Formula & Case & Method & Remark & Result \\
\hline
Zn/Ti co-doped zinc-blende AlN (8.33% Zn and 8.33% Ti, as fractions of cation sites) & fully relaxed, single Al40Zn4Ti4N48 SQS & r2SCAN meta-GGA & not checked against measurements & lattice constant a 4.406 Å \\
an O vacancy in amorphous In-Ga-Zn oxide (In:Ga:Zn = 1:1:4) & 156-atom sample no. 5, Fermi level at the conduction band minimum, against ½O2 & HSE06 (relaxed in HSE06) & a learned potential made the glass; not checked against measurements; corrected for the glass's own relaxation & lowest formation energy plus long-range migration barrier (charge +2) 3.69 eV \\
α-cristobalite SiO2(101) with 4.9 single silanols per nm² & N atom (in C7H13HfN2; bonded to 2 H and Hf; accepting an H bond from O) of the adsorbed product of the step O-Hf(C5H5)(NMe2)2* + NH3 → O-Hf(C5H5)(NH2)(NMe2)* + HNMe2 (earlier: HfCp(NMe2)3 binds at O-H and loses NMe2 as HNMe2), coverage 0.61 per nm² & HSE06 ΔSCF on r²SCAN+rVV10 geometries & its lab check passed, but had no case like this; the product may have lower forms & core-level N 1s binding energy (from the vacuum level of the adsorbate-free surface, calibrated to one measured line) 403.82 eV \\
wurtzite Al0.67Sc0.33N(0001) capacitor with short-circuited Mo(110) electrodes & monodomain layer 6 cation planes thick, lower-fraction cation ordered into zigzag chains, abrupt junctions, bcc Mo strained to be commensurate with the layer & r²SCAN+rVV10 & not checked against measurements; the film is so thin that its interfaces distort its middle & out-of-plane electric field in the film (negative if it opposes the polarization) 4.1 MV/cm \\
fluorinated (-111) facet of m-ZrO2 carrying 18.0 F per square nanometre & ligand transfer F* + AlCl(CH3)2 → Cl* + AlF(CH3)2, which hands Cl to a top Zr atom (originally bonded to 5 F and 3 O), surface area of 1.33 nm² per cell & r²SCAN+rVV10 & other bonds change too; the product has a lower form; the starting site has a lower form; the surface is metastable, as it has a lower form & length of the new Cl-Zr bond in the product 2.60 Å \\
Hf-doped Σ5 (310)[001] symmetric tilt grain boundary of bcc Mo & energetically preferred site, 0.78 nm² of boundary area per solute atom & r2SCAN meta-GGA & - & shortest Hf-Mo distance from the solute 2.71 Å; Bader charge of the Hf solute 1.19 e; Voronoi volume of the Hf solute 18.4 Å³ \\
OH-terminated amorphous Al2O3 (7.2 OH nm⁻²) & surface O atom (bonded to 3 Al; accepting an H bond from O; 2.9 Å below the adsorbate-free surface's top heavy atom) beside intact adsorbed AlCl3, adsorbed at an areal density of 0.90/nm² & r²SCAN+rVV10 & one small patch, and a learned potential made the glass; the surface is metastable, as it has a lower form; a bond of the surface opens & shortest bond length O-Al 1.78 Å; longest bond length O-Al 1.92 Å; hydrogen-bond length from H to its acceptor (accepted from O) 1.70 Å \\
reaction Ni(CH2CHCH2)(Cp)* + H* → Ni(CH2CHCH2)* + CpH* on Ni-terminated δ-Ni2Si(100) (axes b < a < c) & - & rev-vdW-DF2 & - & Ni-C distance in the transition state (breaking bond) 2.05 Å; C-H distance in the transition state (forming bond) 1.47 Å; magnitude of the transition state's imaginary frequency (rigid slab) 697 cm-1; net Bader charge on the adsorbate in the transition state -0.59 e; zero-point correction to the forward barrier -0.02 eV \\
the reaction Al(N(CH3)2)3* + RhCl(CO)2* → Al(N(CH3)2)3Cl* + Rh(CO)2* on Al/Rh-terminated RhAl(110) & - & RPBE//rev-vdW-DF2 & - & activation barrier from the separately adsorbed reactants 1.14 eV \\
Si(110):H with a single H on every topmost Si atom & C atom (in C5H9O2; bonded to 3 H and C; one of 2 alike) of reacted acetylacetone (enol) (turned into C5H9O2 (with H from the slab, on Si)), adsorbed at an areal density of 0.80/nm² & PBEsol ΔSCF on r²SCAN+rVV10 geometries & not checked against measurements; other products may be lower & core-level C 1s binding-energy shift (relative to C bonded to 3 H and C in gaseous Hacac, 1.50 Å from its heavy neighbour) -1.40 eV \\
oxygen vacancy near the a-HfO2/a-InGa3Zn2O8 interface & mixed Ga/In/Zn coordination (1/1/1), 2.6 Å inside a-InGa3Zn2O8 from interface 2 & HSE06 hybrid DFT & one site in one model; shallow levels aren't counted; a lower structure may be missing & stable charge across the gap of amorphous InGa3Zn2O8 2 e \\
amorphous indium-zinc oxide (1:1 In:Zn) & Zn atom (bonded to 3 O and 1 H; to 5 O without the defect; 1.76 Å from the defect) at an O vacancy holding one H (charge +1; as H on metal; the missing O was bonded to 1 In and 3 Zn; nearest metals Zn at 1.9 Å, Zn at 2.0 Å, Zn at 2.1 Å, Zn at 2.7 Å and In at 3.0 Å) & r2SCAN meta-GGA & not checked against measurements; a learned potential made the glass; includes a lasting rearrangement of the glass; without the cell's charged background, about 0.2 eV higher per unit of positive charge; with the core hole its sign may differ & initial-state Zn 1s binding-energy shift (relative to its element's mean in the defect-free film) 0.63 eV; initial-state Zn 1s binding-energy shift (relative to the same atom without the defect) 0.51 eV \\
transition state of the gas-phase abstraction Ru(EtCp)(dmpd) + H → Ru(CH3C(CH2)CHC(CH2)CH2)(EtCp) + H2 & doublet path; dmpd: 2,4-dimethylpentadienyl & ωB97X-D3(BJ) & - & magnitude of the imaginary frequency 1490 cm-1; total Hirshfeld charge on the first reactant's atoms 0.04 e; net spin population on the first reactant's atoms 0.55 \\
anatase TiO2 co-doped with 1 N substituting for O and 1 interstitial H per 8 formula units & lowest-energy ordering found, mechanically free, monoclinic Cm, ideal anatase axes chosen so that a ≤ b & r²SCAN+rVV10 & not checked against measurements; includes local shifts around the defects & mean polar displacement of Ti along a 0.021 Å; mean polar displacement of Ti along b 0.000 Å; mean polar displacement of Ti along c 0.004 Å; ionic polarization from formal charges 3.8 μC/cm² \\
amorphous HfO2 surface with an OH density of 6.7 nm⁻² & reaction O-H* + HfCp(NMe2)3 → O-Hf(C5H5)(NMe2)2* + HNMe2 (HfCp(NMe2)3 = (cyclopentadienyl)tris(dimethylamido)hafnium) at a full inhibitor layer of pyrrole (bound by pyrrole + OH* → C4H4N* + H2O; 3.3 per nm²), A = 1.19 nm² per cell & optB88-vdW//r²SCAN+rVV10 & not checked against measurements; a surface atom is drawn up, over an unknown barrier; one patch of a glass that a learned potential made; other bonds change too & reaction energy (from the separated reactants to the adsorbed products) -0.49 eV; reaction energy (from the separated reactants to the separated products) -0.43 eV \\
a stack of SiO2 on the polar faces of 4H-SiC (model 4) & interface 2, the C face, (000-1), of 4H-SiC against SiO2 & r2SCAN meta-GGA & one small model of the interface; the same calculation in HSE06 missed its lab check & valence band offset (VBM of 4H-SiC less that of amorphous SiO2) 2.03 eV; conduction band offset (CBM of amorphous SiO2 less that of 4H-SiC) 1.72 eV \\